DFT results

Crystal	Case	Method	Remark	Minimum incident He ion energy to reach the recoil threshold [eV]	Minimum incident Ne ion energy to reach the recoil threshold [eV]	Minimum incident Ar ion energy to reach the recoil threshold [eV]	Minimum incident Kr ion energy to reach the recoil threshold [eV]	Minimum incident Xe ion energy to reach the recoil threshold [eV]	Threshold electron energy for knock-on ejection [keV]
clean Mo(110) surface after addition of 10.7 H/nm²	recoil ejection of H from the surface, kick along the outward normal to the H atom, which has 3 H-Mo bonds to the surface and is outermost, 0.84 nm² cell at 0 K	r2SCAN molecular dynamics	this method missed its lab check on differences between elements' cohesive energies; from the kinematics of one elastic head-on hit from behind, so not a sputtering threshold	5.01	17.8	33.5	68.5	106	1.48
clean Al(110)	recoil ejection of Al from the surface, kick along the outward normal to the Al atom, which has 11 Al-Al bonds to the surface and lies 1.28 Å below the highest atom, 0.90 nm² cell at 0 K	r2SCAN molecular dynamics	this method missed its lab check on differences between elements' cohesive energies; it passes close to another atom; from the kinematics of one elastic head-on hit from behind, so not a sputtering threshold	11.7	5.38	5.47	7.14	9.31	61.1
initially bare cubic TaN(100), then modified (added O: 5.2 per nm²)	recoil ejection of O from the surface, kick along the outward normal to the O atom, which has 2 O-Ta bonds to the surface and is outermost, 0.77 nm² cell at 0 K	r2SCAN molecular dynamics	not checked against measurements; r2SCAN probably overstates the slab's magnetism; from the kinematics of one elastic head-on hit from behind, so not a sputtering threshold	13.5	8.74	10.6	16.0	22.3	59.4